Calculated properties

Calculations on a Si_N center in wurtzite gallium nitride (P63mc, no. 186) (neutral, 1 unpaired electron) with DFT-HSE06 (remark: from a small supercell, whose images affect the defect strongly) yield an on-site spring constant k_min of silicon in the most compliant direction of 13.9 eV/Å², a middle eigenvalue of the on-site force-constant matrix of Si of 18.3 eV/Å² and an on-site force constant of Si along the stiffest direction of 22.3 eV/Å².